Simulation summary

dissociation step Mo(NH$_{2}$)(CO)(ad) → Mo(CO)(ad) + NH$_{2}$(ad) on β-Mo$_{2}$N(001) with mixed Mo/N termination; harmonic transition-state theory on rev-vdW-DF2 (remark: this method missed its lab check on barriers); log10 k$_{f}$(200 °C) in s⁻¹: 2.3; log10 k$_{f}$(300 °C) in s⁻¹: 4.2; log10 k$_{f}$(400 °C) in s⁻¹: 5.5; log10 of the backward rate constant in site⁻¹ s⁻¹ at 300 °C and unit coverages: 10.5